First-principles data

With r2SCAN+rVV10, we obtain for an antipolar o-HfO₂ (011) film (Pbca, freestanding, 3 cation layers thick) (indexed on a 10.0 × 5.2 × 5.0 Å cell, bare) (remark: not checked against measurements; the film left that phase as it relaxed, and what it became depends on the search) a surface excess energy per unit area relative to the parent crystal, averaged over both sides of 1.684 J/m², a relative energy ΔE referenced to monoclinic P21/c bulk of 1291.7 meV per cation and a vacuum-level difference ΔE_vac between the two sides (absolute value) of 0.00 eV.
With r2SCAN ΔSCF on HSE06 geometries, we obtain for a Si atom (bonded to 4 C at 1.78 to 1.89 Å; 2.6 Å from the defect's centre; 3.6 Å into the 4H-SiC from the interface at the C face (000-1) of 4H-SiC) at interstitial C (charge 0; spin moment 2 μB; 6.1 Å into the 4H-SiC from the interface at the C face (000-1) of 4H-SiC) in a stack of SiO2 on the polar faces of 4H-SiC (remark: atoms' shifts narrowly missed their lab check; one small model of the interface; the mean of any spin-split line; the frozen core made Si's shifts 12% too large in test molecules) a Si 2p binding energy minus its average over interior sites of the 4H-SiC without the defect of -0.35 eV.
With B2GP-PLYP-D3(BJ)//ωB97X-D3(BJ), we obtain for the gas-phase dissociation MgMe(NH2) → Mg(NH2) + CH3 (remark: not checked against measurements) a bond dissociation energy D_0 of 2.66 eV.
With PBEsol + Boltzmann transport with a constant mean free path, we obtain for Lu₅NiPb₃ (space group P6₃/mcm, no. 193) (r2SCAN structure) (remark: not checked against measurements) a three-axis average of the transverse orbital MR at a field-mean free path product of 100 T nm of 6.5 %, a three-axis average of the transverse orbital MR at a field-mean free path product of 1000 T nm of 140 %, a longitudinal orbital magnetoresistance Δρ/ρ at Bℓ = 100 T nm, averaged over three axes of 3.9 % and a longitudinal orbital magnetoresistance Δρ/ρ at Bℓ = 1000 T nm, averaged over three axes of 51 %.
With rev-vdW-DF2, we obtain for SiI3 adsorbed on Si-terminated C54-TiSi2(111) a closest I(ads)–Si(surf) contact of 3.06 Å, a closest Si(ads)–Ti(surf) contact of 2.57 Å, a shortest Si_ads–Si_surf distance of 2.80 Å and a r_max(I–Si), adsorbate-internal bonds of 2.63 Å.
With transition-state theory on rev-vdW-DF2//r2SCAN+rVV10, we obtain for the reaction O-H* + Ru(cymene)(chd) → O-Ru(chd)(cymene·H)* (Ru(cymene)(chd) = (1,3-cyclohexadiene)(p-cymene)ruthenium) at a full inhibitor layer of (dimethylamino)trimethylsilane (bound by SiMe3(NMe2) + H* → SiC3H9* + C2H7N; 0.7 per nm²) on methyl-terminated amorphous SiO₂ with residual OH (2.8 Si-CH₃ and 1.4 OH per nm²), a model of SiOCH (1.45 nm² cell, gas at 10 Pa) (remark: not checked against measurements; an unconfirmed saddle; one patch of a glass that a learned potential made; the slab may have a lower form; with estimated vibrations) a log10 of the first-order rate constant for reaction of the adsorbed species, in s⁻¹, at 250 °C of -8.5.
Calculations on the gas-phase ligand-exchange reaction SiH₃N(CH₃)₂ + SiCl₄ → SiH₂ClN(CH₃)₂ + SiHCl₃ with transition-state theory with Eckart tunneling on CCSD(T)//ωB97X-D3(BJ) (remark: not checked against measurements) yield a log10 k_HPL at 100 °C (k in cm³/molecule/s) of -36.0, a log10 k_HPL at 200 °C (k in cm³/molecule/s) of -31.6, a log10 k_HPL at 300 °C (k in cm³/molecule/s) of -28.7 and a log10 k_HPL at 400 °C (k in cm³/molecule/s) of -26.7.
Calculations on the reaction MoCl5 → MoCl4* + Cl* at a full inhibitor layer of butylamine (bound by BuNH2 → C4H10N* + ½ H2; 5.9 per nm²), less one molecule per cell, on bare Mo(110) surface (1.54 nm² cell, gas at 10 Pa) with transition-state theory on r2SCAN+rVV10 (remark: not checked against measurements; from a constrained structure, not a true saddle; other bonds change too; the adsorbed precursor is ionized, so this holds only at about one per cell; the rate leaves out the wait in a deeper state, so may be far too fast; the top may be a constrained point on the way into the layer; with estimated vibrations) yield a base-10 logarithm of the per-site net rate in s⁻¹ at 250 °C, assuming no competing reactions of 4.1, a base-10 logarithm of the per-site net rate in s⁻¹ at 400 °C, assuming no competing reactions of 4.1 and a base-10 logarithm of the per-site net rate in s⁻¹ at 550 °C, assuming no competing reactions of 4.0.
With PBE0-D3(BJ)//ωB97X-D3(BJ), we obtain for the gas-phase dissociative ionization e⁻ + FeCl2(CO)4 → FeCl2(CO)3 + CO⁺ + 2 e⁻ (remark: not checked against measurements; a ground state's spin is unsure) an E_th (thermochemical, 0 K) of 14.70 eV.
Calculations on N on O's site in amorphous In-Ga-Zn oxide (In:Ga:Zn = 5:1:6) (at an O site originally bonded to Zn at 2.02 Å, Zn at 2.03 Å, In at 2.17 Å, In at 2.19 Å, Fermi level at the conduction band minimum, against ½N2 and ½O2) with HSE06 hybrid DFT (remark: a learned potential made the glass; not checked against measurements, and a related check on crystals missed; one site in one model) yield a defect formation energy E^f[X^q] for q = +1 of 5.07 eV and a defect formation energy E^f[X^q] for q = -1 of 4.36 eV.
Calculations on N on O's site in amorphous In-Zn oxide (In:Zn = 1:3) (mean over sites) with DD-PBE0 (remark: a learned potential made the glass; not checked against measurements, and a related check on crystals missed; a single hole may be bound too weakly) yield a trap depth E_c − E_t (0/+1) of 0.85 eV, a trap depth E_c − E_t (-1/0) of 1.03 eV, a trap level E_t − E_v (0/+1) of 1.91 eV and a trap level E_t − E_v (-1/0) of 1.74 eV.
Calculations on gaseous GeF3I (name: trifluoroiodogermane) with PBE0-D3(BJ)//ωB97X-D3(BJ) (remark: not checked against measurements) yield a first adiabatic ionization energy of 10.60 eV and an adiabatic electron affinity EA_ad of 2.13 eV.